Computed values

| Compound | Space group | Case | Theory | Remark | Result |
|---|---|---|---|---|---|
| monoclinic hafnium oxide | P2$_1$/c, no. 14 | Y-N pair ($\mathrm{Y_{Hf}}$–$\mathrm{N_{O}}$), charge -1, spin 1/2, on the O site with 4 Hf at a mean 2.20 Å, about C1 symmetry, nucleus: O with 3 Hf at 2.13 to 2.19 Å and 1 Y at 2.24 Å, 2.73 Å from the atom with the most spin | HSE06 | this charge is never the stable one | isotropic ¹⁷O hyperfine coupling a -6.76 MHz; axial ¹⁷O hyperfine coupling b (A∥ = a + 2b) -3.88 MHz; quadrupole coupling eQVzz/h of ¹⁷O 1.43 MHz; field-gradient asymmetry η 0.46; net spin on the atom (in its Voronoi cell) 0.021 electrons; net s spin on the atom (in its PAW sphere) 0.001 electrons |
| α-alumina | - | Mg-C pair ($\mathrm{Mg_{Al}}$–$\mathrm{C_{Al}}$), charge +2, spin 1, about C1 symmetry, nucleus: O with 4 Al at 1.88 to 2.05 Å, 4.47 Å from the atom with the most spin | r2SCAN on HSE06 geometries | in a test radical the isotropic part was over 25% off the all-electron value | isotropic ¹⁷O hyperfine coupling a -18.2 MHz; axial ¹⁷O hyperfine coupling b (A∥ = a + 2b) -17.3 MHz |
| beta-Ga2O3 | C2/m | S on O's site, charge +3, spin 1/2, on the O site with 3 Ga at a mean 1.91 Å, about C1 symmetry, nucleus: O with 3 Ga at 1.86 to 1.98 Å, 2.7 Å from the atom with the most spin | DD-PBE0 on HSE06 geometries | this charge is never the stable one | isotropic ¹⁷O hyperfine coupling a -17.0 MHz; axial ¹⁷O hyperfine coupling b (A∥ = a + 2b) -11.7 MHz; quadrupole coupling eQVzz/h of ¹⁷O 4.19 MHz; net spin on the atom (in its Voronoi cell) 0.069 electrons |
| baddeleyite (zirconia) | - | O-Ta pair ($\mathrm{O_{i}}$–$\mathrm{Ta_{Zr}}$), charge 0, spin 1/2, about C1 symmetry, nucleus: O with 1 O at 2.03 Å and 3 Zr at 2.10 to 2.21 Å, 2.03 Å from the atom with the most spin | HSE06 | this charge is never the stable one | isotropic ¹⁷O hyperfine coupling a -52.1 MHz; axial ¹⁷O hyperfine coupling b (A∥ = a + 2b) -67.4 MHz; quadrupole coupling eQVzz/h of ¹⁷O -4.28 MHz; field-gradient asymmetry η 0.33; net spin on the atom (in its Voronoi cell) 0.401 electrons; net s spin on the atom (in its PAW sphere) 0.009 electrons |
| ordered Hf$_{0.5}$Zr$_{0.5}$O$_2$ | Pc, no. 7 | W-Al pair ($\mathrm{W_{Hf}}$–$\mathrm{Al_{Zr}}$), polar orthorhombic phase, Hf and Zr in alternate (001) planes, charge 0, spin 1/2, about C1 symmetry, nucleus: O with 1 W at 2.06 Å, 2 Zr at 2.12 to 2.24 Å, 1 Hf at 2.35 Å and 1 O at 2.37 Å, 2.06 Å from the atom with the most spin | DD-PBE0 on HSE06 geometries | - | isotropic ¹⁷O hyperfine coupling a 0.06 MHz; axial ¹⁷O hyperfine coupling b (A∥ = a + 2b) -5.93 MHz; quadrupole coupling eQVzz/h of ¹⁷O -3.05 MHz; net spin on the atom (in its Voronoi cell) 0.040 electrons |
| rutile titanium dioxide | P4$_2$/mnm, no. 136 | vacancy-Ga pair ($\mathrm{Va_{O}}$–$\mathrm{Ga_{Ti}}$), charge 0, spin 1/2, about C1 symmetry, nucleus: O with 3 Ti at 1.86 to 2.01 Å, 2.01 Å from the atom with the most spin | DD-PBE0 on HSE06 geometries | the defect's images may have set the spin's place | isotropic ¹⁷O hyperfine coupling a 5.52 MHz; axial ¹⁷O hyperfine coupling b (A∥ = a + 2b) -2.56 MHz; net spin on the atom (in its Voronoi cell) 0.013 electrons |